[HSE12+SOC] monoclinic LiRhZn [Pm]: calculated band gap = 0.00 eV
[r2SCAN meta-GGA] rhombohedral MgHf2C [R-3m]: lattice constant a = 3.275 Å, lattice constant c = 23.29 Å
[r2SCAN meta-GGA] Zn2SnSiN4 [I-4], neutral Sn vacancy, 40-atom cell: net spin moment of the cell = 4 μB, largest spin moment on one atom = 0.605 μB
[DFT (PBEsol)] LaZn2In, thin (001)-oriented layer, ca. 8 Å thick, in the ordered crystal's own setting, outermost In sites occupied by Cd: density of states within about 0.2 eV of the Fermi level = 0.730 states/eV per atom
[DFT (PBEsol)] Fe4Ni, thin (10-11)-oriented layer, thickness ≈ 8 Å, indexed as {733} in the underlying cubic cell: density of states within about 0.2 eV of the Fermi level = 1.112 states/eV per atom, spin polarisation near the Fermi level = -44.88 %, largest spin moment on one atom = 2.790 μB
[DFT (PBEsol)] MgCd3S3Se [Cm], (010) surface, 4.1 Å film: ionization potential = 6.11 eV
[r2SCAN-L] tetragonal ScRhAu2 [P4/mmm], Lu at the Sc position (Lu(Sc)), 1/8 substitution (remark: doubtful: it includes the strain energy of another functional's geometry): substitution energy = -0.10 eV
[DFT-LDA] trigonal Rb2LiCrBr6(10-10) [P-3m1], film thickness 12.6 Å: ionization potential = 5.21 eV